TiSnS4, freestanding sheet / DFT-PBE / lattice constant a 3.550 Å / lattice constant b 6.294 Å / mean distance to the nearest neighbour 2.485 Å / height between the outermost atoms 2.903 Å
AuAgHg2 (Pmm2, #25), (001)-plane biaxial strain: -2.25% / PET-OMAD-S (machine-learned potential) / volume 18.6 Å³ per atom
VIr2NbO8 (Pm, #6) / DFT-PBEsol / formation energy -1.72 eV per atom
BaSrHf2O6 (Fm-3m, #225) / PET-OMat-S (machine-learned potential) (remark: without LO-TO splitting) / highest zone-center phonon frequency 814 cm⁻¹
FeNi2O3 (P-3m1, #164), (10-10)-plane biaxial strain: +1.6% / DFT-PBEsol (remark: not the ground state) / largest spin moment on one atom 3.513 μB / energy relative to the unstrained cell 2.298 meV/atom / mean in-plane stress, positive in tension 2.676 GPa
Ti2AlN3 (P-3m1) / DFT-PBE / density 4.924 g/cm³ / mean distance to the nearest neighbour 2.065 Å / lattice constant a 2.961 Å / lattice constant c 7.316 Å / mean distance from the Ti site to its 6 nearest neighbours 2.125 Å
Ge2Ga2O5 (P-3m1) / DFT (LDA) / mean electron effective mass 0.97 electron masses
BaSrHg10 (P6/mmm, #191) / PET-OMAD-S (machine-learned potential) (remark: without LO-TO splitting) / highest zone-center phonon frequency 129 cm⁻¹
pyrite-type MgTe2 (Pa-3), +1.5% biaxial strain in the (111) plane / DFT-PBE (remark: without LO-TO splitting) / highest zone-center phonon frequency 205 cm⁻¹
Ga3InSb4 (P3m1) / DFT-r2SCAN (remark: doubtful) / elastic constant C44 23.18 GPa / Poisson's ratio (Hill average) 0.270 / Vickers hardness (empirical estimate) 3.949 GPa / longitudinal speed of sound in a polycrystal 3.872 km/s / transverse speed of sound in a polycrystal 2.174 km/s / elastic Debye temperature 230.7 K
WTi3C4 (R-3m, #166), (0001)-plane biaxial strain: +2% / GFN1-xTB (tight binding) / energy relative to the unstrained cell 11.53 meV/atom / mean in-plane stress, positive in tension 9.346 GPa
Ge3Hf3N8 (Cc, #9) / PW91 / calculated smallest direct gap 2.270 eV
LiFe2ZnAs2 (P4mm, #99), +1% strain applied along the [001] axis / DFT-PBE / calculated band gap 0.00 eV
alpha-Ti (P63/mmc, #194), -2.4% biaxial strain in (0001), no Poisson relaxation / vdW-DF-C09 / density of states within about 0.2 eV of the Fermi level 1.006 states/eV per atom / mean Fermi velocity 2.863 10⁵ m/s / energy relative to the unstrained cell 18.32 meV/atom / mean in-plane stress, positive in tension -7.554 GPa
HfZrO4 (Pmmn, #59), (001)-plane biaxial strain: +2% / GW (G₀W₀@PBE) / calculated smallest direct gap 5.469 eV
Rb4Cl3Br (Pmmm, #47) / MACE-MPA-0 (machine-learned potential) / volume 33.1 Å³ per atom